DFT results

According to DFT-PBEsol, the (001) ZrNbSn surface (I4/mmm, No. 139) (15.4 Å film) has a work function of 3.66 eV.